crystal & symmetry & system & functional & remark & result & measured \\
\hline
Ir3Ca5O12 & P-62m, #189 & Co(Ir), 1 in 6 & DFT-HSE06 & - & net spin moment of the cell 0.000 μB; largest spin moment on one atom 3.010 μB & - \\
face-centered cubic Ni & - & (111) surface, 18.0 Å film & DFT (LDA) & - & magnetic moment 0.62 μB/atom & - \\
Ga3Ba4Ge & Pmm2, #25 & Vac(Ba)^0 (next to 8 Ba, 5 Ga and 2 Ge), 32-atom cell, from the pure elements & PET-MAD-S 1.6 (machine-learned potential) & - & formation energy 2.14 eV & - \\
W2Se3Te & Pm, #6 & nanosheet, 2 layers & rev-vdW-DF2 & - & density of states within about 0.2 eV of the Fermi level 0.171 states/eV per atom & - \\
MgSc3In2 & P-3m1 & - & DFT-PBEsol & - & elastic constant C33 160.2 GPa; elastic constant C44 27.84 GPa; Poisson's ratio (Hill average) 0.307; longitudinal speed of sound in a polycrystal 4.683 km/s; transverse speed of sound in a polycrystal 2.470 km/s; elastic Debye temperature 295.0 K & - \\
BaPdN & P42/mmc & - & vdW-DF-cx & - & density of states within about 0.4 eV of the Fermi level 0.434 states/eV per atom & - \\
Ba3P2S8 & P-3m1 & - & SG4 & - & onset of strong absorption (10 per μm) 3.286 eV; reflectance at 589 nm 20.19 %; refractive index at 589 nm 2.632; extinction coefficient at 589 nm 0.000; refractive index at 193 nm 2.155; extinction coefficient at 193 nm 1.515 & - \\
VHf3C2As2 & P3m1, #156 & Va(As)^0 (next to 6 Hf), 32-atom cell & DFT-HSE06 & - & density of states within about 0.4 eV of the Fermi level 0.309 states/eV per atom & - \\
Cr & Pm-3n, #223 & (111) surface, 6.8 Å film & DFT-PBEsol & - & density of states within about 0.2 eV of the Fermi level 1.269 states/eV per atom & - \\
rock-salt HfN & - & Ag(Hf), 1 in 27 & PET-MAD-S 1.6 (machine-learned potential) & - & substitution energy 4.13 eV & - \\
rhombohedral GaLaO3 & - & As(Ga), 1 in 6 & DFT-HSE06 & - & calculated widest gap near the Fermi level 3.070 eV; calculated gap between filled and empty levels 3.070 eV & undoped GaLaO3 (orthorhombic perovskite, Pnma): band gap 4.4 eV \\
V5S8 & C2/m, #12 & Mo(V) (site 2 of 3), 1 in 10 & DFT-r2SCAN & doubtful & density of states within about 0.4 eV of the Fermi level 0.354 states/eV per atom; spin polarisation near the Fermi level 62.75 %; largest spin moment on one atom 1.857 μB & - \\
In8Te2Se3S3 & Pm & Ga substituting for In (site 3 of 8), 1 in 16 & DSH & - & calculated widest gap near the Fermi level 1.619 eV; calculated gap between filled and empty levels 1.619 eV & - \\
Co2Ni3Al2 & C2/m & (100) surface, 7.5 Å film & DFT-r2SCAN & - & magnetic moment 0.64 μB/atom & - \\
Sc2S3 & P-3m1 & - & r²SCAN+D3(BJ) & - & electron effective mass 0.66 m_e & - \\
1T-SnSe2 & - & vanadium at the tin position, 25% V & LDA (VWN) & - & net spin moment of the cell 0.985 μB; largest spin moment on one atom 0.950 μB & - \\